Computed values

YbNi2As2 (ytterbium nickel arsenide) [P4/nmm, No. 129] by r²SCAN → cell volume per atom 15.8 Å³/atom
Zn2SnSiN4 [Pna21, No. 33] by HSE → calculated band gap 2.69 eV
BeCdZn2P8 (beryllium cadmium zinc phosphide) [C2, No. 5] by HSE → calculated band gap 1.87 eV
HgInGaS4 [I-4] by HSE06+D3 → calculated smallest direct gap 2.45 eV, calculated energy gap including spin-orbit interaction 2.42 eV, theoretical density 5.17 g/cm³, signed distance to the hull of all other phases (positive above) 31 meV per atom; vs experiment: HgInGaS4 (hexagonal): band gap 2.41 eV